NiPtCs2H6 in #164 by DFT-HSE06 -> calculated bandgap energy 0.41 eV
C8 Si5 Ta3 in Pm, #6, point defect Ga$_{Si}$ (site 4 of 5), 1 out of 10 by DFT-r2SCAN -> substitution energy 0.23 eV